{"compound": "OH-terminated α-cristobalite SiO2(101) bearing 4.9 single Si–OH groups per square nanometer", "system": "C atom (in a molecule with no bond to the surface; bonded to 2 H and 2 C; one of 2 alike) of intact adsorbed trimethyl(pyrrolidino)silane, coverage 0.61 × 10¹⁴ cm⁻²", "method": "r²SCAN+rVV10", "bond length C-H [Å]": 1.09, "shortest bond length C-C [Å]": 1.52, "longest bond length C-C [Å]": 1.53, "height above the adsorbate-free surface's top heavy atom [Å]": 2.7}